Computed values

TaRhS4 (Pmn21) by hybrid DFT (HSE06) → calculated min. direct gap 1.03 eV, calculated SOC-corrected band gap 0.99 eV, calculated min. direct gap (incl. SOC) 1.02 eV
rhombohedral NaBi<sub>2</sub>RhO<sub>6</sub> (R3, no. 146) by DFT (r2SCAN) → calculated min. direct gap 0.53 eV, calculated SOC-corrected band gap 0.42 eV
orthorhombic Rb<sub>2</sub>TlCl<sub>3</sub> (Immm, no. 71) by hybrid DFT (HSE06) → calculated min. direct gap 4.99 eV, calculated SOC-corrected band gap 4.46 eV, calculated min. direct gap (incl. SOC) 4.54 eV
monoclinic HoErY<sub>2</sub>N<sub>4</sub> (P2/m, no. 10) by hybrid DFT (HSE06) (remark: 4f levels left out) → calculated min. direct gap 1.01 eV